Computed values

PBEsol+DMFT run on rhombohedral Ta₂Co₃Ag₂ (R3m) finished: maximum dynamically screened moment of a d shell in the paramagnetic state = 1.819 μ_B, instantaneous d-shell moment (maximum over sites) = 1.943 μ_B
GGA-PBEsol run on orthorhombic B₆NP₅ (Pmm2), (001)-plane biaxial strain: +3% finished: V/N = 11.0 A^3/atom
LDA+SOC run on orthorhombic TiVB₂ (Amm2) finished: average DOS within approximately ±0.2 eV of the Fermi level = 0.480 states/eV per atom, ⟨v_F⟩ = 3.565 10⁵ m/s
GGA-PBEsol run on rhombohedral YAlB₂O₆ (R3̄) finished: min. optical phonon freq. at Γ (imag. as negative) = 146.3 cm⁻¹
PET-MAD-S 1.6 (machine-learned potential) run on tetragonal YAg₂Al₂ (I4/mmm) finished: incompressibility = 89 GPa
GGA-PBEsol run on orthorhombic GaAl₅As₆ (Pmm2), +2.4% biaxial (001) strain at constant perpendicular cell length finished: ⟨d_NN⟩ = 2.498 angstrom, shortest Al nearest-neighbour distance = 2.496 angstrom, distance from Al to its farthest first-shell neighbor = 2.501 angstrom
LAK run on cubic Cr₃Al (Pm3̄n) finished: V/N = 12.2 A^3/atom
CHGNet 0.3.0 (machine-learned potential) run on tetragonal Ba₅Hf₄O₁₃ (I4/mmm), uniaxially strained by -1% along [001] finished: V/N = 15.5 A^3/atom
GGA-PBEsol run on orthorhombic Na₂UO₄ (sodium monouranate) (Cmmm) (remark: without LO-TO splitting) finished: maximum zone-center phonon frequency (no LO-TO splitting) = 683 cm⁻¹
HSE run on monoclinic Mg₄CdZnS₆ (P2/m), pressurized to 2 GPa finished: distance from Mg to its farthest first-shell neighbor = 2.615 angstrom, relative volume variation = -2.292 %
optB88-vdW run on trigonal VTi₂Si₃C₆ (P3m1) finished: average DOS within approximately ±0.4 eV of the Fermi level = 0.307 states/eV per atom
r²SCAN run on AuCuHgSnTe4 (I-4) finished: V/N = 31.7 A^3/atom